## Bi5SbSe4Te5 in Cm
SevenNet-l3i5+D3(BJ) (machine-learned potential) results
formation energy: -0.29 eV/atom

## KLaSn<sub>2</sub>S<sub>6</sub> in P4/mmm
PET-OMat-S (machine-learned potential) results
remark: without LO-TO splitting
highest zone-center phonon: 320 cm-1

## Co<sub>3</sub>NiSn<sub>2</sub> in Amm2
DFT (PBE) results
magnetic moment: 0.44 μB/atom

## cobalt monosilicide in Pnma
DFT (LDA) results
formation energy: -0.66 eV/atom
experimental value: CoSi (P213): formation enthalpy -95.9 kJ/mol, or -0.497 eV/atom (298 K)

## LaInN2 in P4/mmm
DFT (PBEsol) results
density of states within about 0.2 eV of the Fermi level: 0.344 states/eV per atom
mean Fermi velocity: 3.033 10⁵ m/s

## PbZnS<sub>2</sub> in P-6m2
DFT (PBEsol) results
formation energy: -0.28 eV/atom

## ordered FeGe<sub>0.25</sub>Si<sub>0.75</sub> in R3
DFT (PBE) results
volume: 11.5 Å³/atom

## Nb<sub>4</sub>TaVC<sub>2</sub>N<sub>4</sub> in Cm, +1% strain applied along the [100] axis
PET-OMat-S (machine-learned potential) results
volume: 11.0 Å³/atom